DFT results

Task: estimate the DFT-PBEsol result for Cs<sub>2</sub>Y<sub>2</sub>S<sub>3</sub>Te(11-20) surface [P3m1] (10.3-Å-thick slab).
Answer: calculated band gap 1.44 eV

Q: What does SCAN+rVV10 give for Si on the Al site in ZrCu<sub>4</sub>Al [F-43m] (substituted fraction x = 1/4)?
A: The density of states within about 0.4 eV of the Fermi level is 0.556 states/eV per atom.

Task: estimate the DFT-r2SCAN result for Li on the Mg site (next to 1 Ca and 11 Mg) in CaMg<sub>8</sub> [I4/mmm] (substituted fraction x = 1/24).
Answer: substitution energy -0.02 eV

Task: estimate the BEEF-vdW result for Cd on the In site (site 3 of 3) in NiIn<sub>6</sub> [P4/mmm] (substituted fraction x = 1/24) (remark: doubtful: it includes the strain energy of another functional's geometry).
Answer: substitution energy 0.01 eV

Task: estimate the optB88-vdW result for BaZn<sub>2</sub>Sb<sub>2</sub>(11-20) surface [P-3m1] (4.5-Å-thick slab).
Answer: electron affinity 2.48 eV

Q: What does optB88-vdW give for Zr<sub>6</sub>V<sub>5</sub>BiC<sub>2</sub> [R3m] (intermediate pair configuration) (remark: doubtful: it includes the strain energy of another functional's geometry)?
A: The interaction energy of the pair (negative for attraction) is 0.030 eV.

Task: estimate the DFT-PBEsol result for CsRbTlSb [Imm2].
Answer: lattice constant a 4.613 Å, lattice constant b 6.210 Å, lattice constant c 11.62 Å, density 5.431 g/cm³, mean distance to the nearest neighbour 3.377 Å and shortest distance between two atoms 2.973 Å

Q: What does r2SCAN+rVV10 give for Rb<sub>2</sub>HOCl(010) surface [P2<sub>1</sub>/m] (8.8-Å-thick slab) (remark: doubtful: it includes the strain energy of another functional's geometry)?
A: The surface energy is 0.34 J/m².

Task: estimate the r2SCAN+D3(BJ) result for a neutral missing Cs atom in Cs<sub>2</sub>NaWF<sub>6</sub> [Fm-3m] (supercell size: 30 atoms) (remark: doubtful: the average over energy may be far from the value at the Fermi level itself, and can even change the other way).
Answer: density of states within about 0.4 eV of the Fermi level 0.865 states/eV per atom

Q: What does GAM give for SrMg<sub>2</sub>Zn<sub>2</sub>In<sub>2</sub>(11-20) surface [R-3m] (11.5-Å-thick slab) (remark: doubtful: it includes the strain energy of another functional's geometry)?
A: The surface energy is 0.26 J/m².

Task: estimate the DFT-HSE06 result for strontium zinc oxide(10-10) surface [P3<sub>1</sub>21] (11.4-Å-thick slab).
Answer: electron affinity 1.87 eV

Task: estimate the r2SCAN+D3(BJ) result for a 2D slab of monoclinic ReMo$_2$WS$_8$ [Cm] (2 monolayers).
Answer: cleavage energy 0.47 J/m²

Q: What does rev-vdW-DF2 give for Bi on the Ir site in NiAs-type IrSn (x_Bi = 16.7%)?
A: The density of states within about 0.4 eV of the Fermi level is 0.602 states/eV per atom.

Task: estimate the DFT-r2SCAN result for the neutral Y self-interstitial in Y<sub>3</sub>O [P6<sub>3</sub>22] (supercell size: 24 atoms).
Answer: largest shift of a host atom 0.488 Å

Task: estimate the DFT-HSE06 result for In<sub>2</sub>Ga<sub>2</sub>PSb<sub>3</sub> [Amm2].
Answer: calculated gap between filled and empty levels 0.033 eV

Q: What does DFT-HSE06 give for BeZnS<sub>2</sub>(010) surface [Cm] (7.2-Å-thick slab)?
A: The electron affinity is 2.77 eV.

Task: estimate the DFT-HSE06 result for Sc<sub>2</sub>SbTe(11-20) surface [P6<sub>3</sub>/mmc] (10.2-Å-thick slab).
Answer: calculated band gap 0.00 eV

Task: estimate the DFT-HSE06 result for the (110) surface of Sc6As2S [C2/m] (7.0 Å film).
Answer: calculated band gap 0.00 eV

Task: estimate the r2SCAN+D3(BJ) result for a nanosheet of niobium ditelluride [P-6m2] (N = 3 layers).
Answer: mean distance to the nearest neighbour 2.796 Å, height between the outermost atoms 17.34 Å and mean spacing of the layers 6.842 Å

Q: What does rVV10 give for a nanosheet of HfSnPtSe<sub>6</sub> [R3] (N = 2 layers)?
A: The electron effective mass is 1.36 electron masses.

Task: estimate the DFT-r2SCAN result for Cu on the Zn site (site 5 of 5) in MgZn<sub>7</sub>SSe<sub>7</sub> [Cm] (x_Cu = 7.14%) (remark: doubtful: the moment doesn't fit the electron count, so bands are partly filled on this k-mesh).
Answer: net spin moment of the cell 0.840 μB and largest spin moment on one atom 0.298 μB

Task: estimate the DFT-r2SCAN result for S on the O site (site 1 of 9) in alpha-Zn<sub>3</sub>BPO<sub>7</sub> (substituted fraction x = 1/28).
Answer: substitution energy 3.14 eV

Q: What does DFT-PBEsol give for Au on the Fe site (site 1 of 3) in FeGa [R-3m] (substituted fraction x = 1/13)?
A: The density of states within about 0.4 eV of the Fermi level is 0.732 states/eV per atom, the spin polarisation near the Fermi level is -43.78 %, the net spin moment of the cell is 23.8 μB and the largest spin moment on one atom is 2.271 μB.

Task: estimate the r2SCAN+SOC result for Sr<sub>2</sub>PtSn<sub>6</sub>(10-10) surface [P-3m1] (11.6-Å-thick slab) (remark: doubtful).
Answer: density of states within about 0.2 eV of the Fermi level 0.377 states/eV per atom